Simulation summary

compound	space group	system	method	result
trigonal AlGaInN3	P3m1	under biaxial strain of -0.75% in the (0001) plane	DFT (LDA)	calculated bandgap 0.75 eV
orthorhombic LaNiO3Rb	Imm2	under 2 GPa	DFT-PBEsol	calculated direct gap Eg,dir 0.272 eV
SnPb2Ge3	I-4m2	+0.75% biaxial strain in the (001) plane	DFT-PBE	average volume per atom 32.5 Å^3/atom
monoclinic HfS8Ti2Zr	C2/m	-	DFT-r2SCAN	crystal density 3.991 g cm⁻³; avg. NN distance rNN 2.462 Å; cell length a 12.42 Å; lattice constant b 7.000 Å; unit cell dimension c 7.319 Å; cell angle beta (conventional cell) 125.6 degrees